Q: What does r2SCAN+rVV10 give for Pca2₁ Hf0.5Zr0.5O2 with 12.5% Sc on cation sites, compensated by vacancies on 3.12% of O sites (in-plane cell vectors of the polar phase's (111) plane scaled by -2% biaxial strain, own orientation of lowest energy, one special quasi-random Hf14Zr14Sc4O62 cell) (remark: the best-oriented polar phase is strongly distorted)?
A: The effective coordination number of Sc is 6.3, the average length of bonds to Sc is 2.130 Å, the effective coordination number of Hf is 6.6, the average length of bonds to Hf is 2.114 Å, the effective coordination number of Zr is 6.6 and the average length of bonds to Zr is 2.137 Å.